Simulation summary

compound, system, method, remark, in-plane infrared intensity Ix + Iy per cell [km/mol]
(101) surface of α-cristobalite SiO2 with 4.9 Q³ silanols/nm², "band of the antisymmetric Si-O stretch of O bonded to Mg and two Si (mixed with the bend of OH bonded to Si; 2 modes per cell) at the reacting site before the step Mg-O-H* + HfCl4 → Mg-O-HfCl3* + HCl (earlier: MgCp2 binds at O-H and loses Cp as CpH, then H2O replaces the grafted group's Cp with OH, releasing CpH), simulation cell of 1.6 nm²", DFT-PBEsol, "not checked against measurements; other bonds also changed, which the equation doesn't show; rough, from few k-points", 760